{"compound": "rhombohedral yttrium oxyfluoride", "system": "substitutional iron on the yttrium site", "method": "HSE06", "Fe–O nearest-neighbour bond length for charge +3 [Å]": 1.61, "displacement of Fe from the lattice site in charge state +3 [Å]": 0.72, "Fe–O nearest-neighbour bond length for charge +2 [Å]": 1.69, "displacement of Fe from the lattice site in charge state +2 [Å]": 0.70, "Fe–O nearest-neighbour bond length for charge +1 [Å]": 1.78, "displacement of Fe from the lattice site in charge state +1 [Å]": 0.63}